Q: What does PET-MAD-S 1.6 (machine-learned potential) give for La2Au2Cu3Pt (space group Cm)?
A: The volume per atom is 19.7 Å3/atom.

Q: What does PBEsol+DMFT give for O6 Sn1 V2 (space group P-31m)?
A: The largest screened d-shell local moment in the paramagnetic phase is 0.729 μ_B, the largest unscreened (instantaneous) d-shell local moment is 1.558 μ_B and the mass enhancement m*/m is 2.284.

Task: estimate the PET-OMAD-S (machine-learned potential) result for Ba1 Ge1 Mg1 (space group Pnma).
Answer: K0 35 GPa

Q: What does PBEsol give for Fe2 Ir8 Ru1 (space group C2/m) (remark: not the ground state)?
A: The volume per atom is 13.5 Å3/atom.

Task: estimate the PBEsol result for an O-for-N substitution (O_N) (site 2 of 3) in C1 N3 Ti3 V1 (space group R3m) (1 in 12).
Answer: ΔE_sub -1.76 eV

Q: What does PBEsol give for As1 B2 Ga4 N4 P1 (space group Cm)?
A: The formation energy per atom is -0.40 eV atom⁻¹.

Task: estimate the r²SCAN+D3(BJ) result for TaNb2WS2O6 (space group Cm).
Answer: density 6.842 g/cm³, mean nearest-neighbor separation 2.104 Å, lattice parameter a 22.45 Å, lattice constant b 3.011 Å, c-axis length 5.228 Å and lattice parameter β (conventional cell) 102.5 deg

Task: estimate the GAM result for Ti2Ni2Sn (space group P42/mnm) (remark: doubtful: it includes the strain energy of another functional's geometry).
Answer: formation energy per atom -0.43 eV atom⁻¹

Q: What does MS0 give for a freestanding sheet of S2 Sn1 Zn1 (space group P63mc) (4 layers) (remark: doubtful)?
A: The work function Φ is 3.37 eV.

Q: What does PBEsol give for a neutral Zn vacancy (V_Zn) (5-fold site) in In1 Pd4 Sr2 Zn3 (space group P-4m2) (30-atom cell)?
A: The DOS within ~0.4 eV of EF is 0.380 states/eV per atom.

Q: What does r2SCAN give for a Mn-for-Ni substitution (Mn_Ni) (site 3 of 3) in Ni7 W1 (space group P-6m2) (1 in 21) (remark: doubtful: the cells may be in different spin or electronic states, so their differences needn't come from the stated change)?
A: The DOS within ~0.4 eV of EF is 1.076 states/eV per atom and the net μ_spin per cell is 6.457 μ_B.

Q: What does OFR2 give for the (100) surface of SrCuGaN (space group P4/nmm) (11.2 Å film)?
A: The work function Φ is 2.67 eV.